DFT results

HSE06+SOC predicts that KNaMnH6 (P4/nmm, tetragonal) has a magnetic moment per atom of 0.3 μB per atom.
WC gives Hf3NbCu4 (P4/mmm, tetragonal) (remark: doubtful) a magnetic moment per atom of 0.1 μB per atom.
DFT-PBEsol predicts that CoNi2Zn (P4/mmm) has a magnetic moment per atom of 0.6 μB per atom.
MS-B86bl predicts that BaOsFeO6 (P-31m) has a magnetic moment per atom of 0.3 μB per atom.
DFT-PBEsol predicts that UPd2Ga2 (I4/mmm, tetragonal) has a magnetic moment per atom of 0.0 μB per atom.
DFT-r2SCAN gives Mn2As2O7 (C2/m, monoclinic) (AFM, alternating (001) planes) a magnetic moment per atom of 0.0 μB per atom.
DFT-PBEsol gives Y2FeC (Immm, orthorhombic) (AFM, alternating (110) planes) a magnetic moment per atom of 0.0 μB per atom.
DFT-r2SCAN gives CoFe3Ni4 (P4/mmm, tetragonal) (shear strain of +4.5% between the [100] and [001] directions) a magnetic moment per atom of 1.7 μB per atom.
DFT-HSE06 gives ScMn3S4 (R-3m, rhombohedral) a magnetic moment per atom of 0.0 μB per atom.
N12 gives MnCo4Ni (P2/m, monoclinic) (fixed MnCo4Pd cell) a magnetic moment per atom of 1.7 μB per atom.
DFT (LDA) gives NbMnAl (P63/mmc, hexagonal) a magnetic moment per atom of 0.6 μB per atom.
vdW-DF-cx gives Fe4O5 (Cmcm, orthorhombic) (remark: not the ground state) a magnetic moment per atom of 1.9 μB per atom.